Computed values

Formula, Space group, System, Functional, Remark, WF [eV], experiment
ThSb, -, "(110)-cut slab, approx. thickness 11 Å, Gd instead of the outermost Th", HISS, -, 3.95, -
WRu3CoSi5, P4mm, "(110) surface, 8.2 Å film", HISS, "doubtful: the k-mesh, or the interpolation on it, may be too coarse", 4.89, -
(010)-oriented AlZn5Y6 surface, No. 65, slab thickness = 15.0 Å, r2SCAN meta-GGA, -, 3.58, -
(0001)-oriented Mn surface, No. 194, slab thickness = 15.9 Å, GGA-PBEsol, -, 5.16, Mn (I-43m): work function = 3.9 eV
FeMn3Hf2, -, "(10-10)-cut slab, ~12 Å thick, indexed on the ordered crystal's axes, outermost Mn replaced by Co", GGA-PBEsol, -, 3.89, -
Ni2ZrMg, -, "(010)-cut slab, ~10 Å thick, indexed on the ordered crystal's axes, outermost Mg replaced by Zn", HSE06 hybrid DFT, -, 3.77, -
(10-10)-oriented Co2Sc surface, No. 194, slab thickness = 8.2 Å, r2SCAN meta-GGA, -, 3.41, -
(100)-oriented AlCo2Zr2 surface, No. 127, slab thickness = 6.9 Å, r2SCAN meta-GGA, -, 3.50, -
(100)-oriented Zn3Ru surface, No. 139, slab thickness = 7.4 Å, r2SCAN meta-GGA, -, 4.29, -
Hf2CrRh, P4/mmm, "(110) surface, 6.8 Å film", r2SCAN meta-GGA, -, 4.12, -
Ca3PdZn8, C2/m, "(100) surface, 13.1 Å film", r2SCAN meta-GGA, -, 3.28, -
(001)-oriented Ta3Sc2C4 surface, No. 12, slab thickness = 20.6 Å, HSE06 hybrid DFT, -, 2.59, -
(11-20)-oriented ordered Ba0.75Ca0.25 surface, No. 187, slab thickness = 8.4 Å, HSEsol, doubtful: a label or description may not fit the structure that was computed, 2.37, -
Zr3TaTe8, R-3m, "sheet, 1 layer", r²SCAN+D3(BJ), doubtful, 4.72, -
LaRh4In6, I-42m, "(100) surface, 10.3 Å film", BEEF-vdW, -, 4.24, -
(001)-oriented GaLaSe2 surface, No. 63, slab thickness = 8.4 Å, GGA-PBEsol, -, 3.60, -
(110)-oriented InCaAs surface, No. 129, slab thickness = 11.7 Å, GGA-PBEsol, -, 4.25, -
(110)-oriented AlFe3Si2 surface, No. 123, slab thickness = 3.9 Å, r2SCAN meta-GGA, -, 4.59, -
(11-20)-oriented GaHf2C surface, No. 166, slab thickness = 9.8 Å, HSE06 hybrid DFT, -, 3.41, -
(11-20)-oriented PtKF6 surface, No. 166, slab thickness = 3.8 Å, HSE06 hybrid DFT, -, 9.12, -
(100)-oriented Fe2TmSi2 surface, No. 139, slab thickness = 3.9 Å, LDA+U, -, 4.32, -
SrIrZn2, P63/mmc, "(10-10) surface, 7.4 Å film", r²SCAN+D3(BJ), -, 3.44, -
(110)-oriented GaRuZrSc surface, No. 99, slab thickness = 6.9 Å, GGA-PBEsol, -, 4.13, -
Ta8Co, I4/mmm, "(110) surface, 13.5 Å film", optB88-vdW, -, 4.50, -